Computed values

lead tin mercury sulfide Pb₂SnHgS₄ (P2/m, no. 10); r2SCAN meta-GGA; ΔHf -0.43 eV per atom
Ta2CrRu (Fm-3m); TM; ΔHf -0.28 eV per atom
HgMg₅Se₄Te₂ (P3m1, no. 156); rSCAN (remark: doubtful: it includes the strain energy of another functional's geometry); ΔHf -1.13 eV per atom
intermetallic Ta₂MoFe (Fm3̄m, no. 225); RPA@r2SCAN; ΔHf -0.16 eV per atom
Hg₂SnS₂Te (I4/mmm, no. 139); rMS-RPBEl; ΔHf 0.02 eV per atom
titanium tin antimonide Ti₄SnSb (P6̄m2, no. 187); DFT (PBEsol); ΔHf -0.42 eV per atom
MgBe₇S₅Se₃ (P3m1, no. 156); HSE06 hybrid DFT (remark: doubtful: it includes the strain energy of another functional's geometry); ΔHf -1.08 eV per atom
HfNb₃C₃Si (R3m, no. 160); r2SCAN meta-GGA; ΔHf -0.70 eV per atom
intermetallic Co₂Pt₅Ni₅ (C2/m, no. 12); HSE06 hybrid DFT (remark: doubtful: it includes the strain energy of another functional's geometry); ΔHf -0.30 eV per atom
Mg₄SSe₂Te (Ama2, no. 40); DFT-LDA; ΔHf -1.20 eV per atom
CdHg3Se2Te2 (Cmm2); DFT (PBEsol); ΔHf -0.23 eV per atom
Mg2InSbO6 (R3); revTPSS (remark: doubtful: it includes the strain energy of another functional's geometry); ΔHf -2.08 eV per atom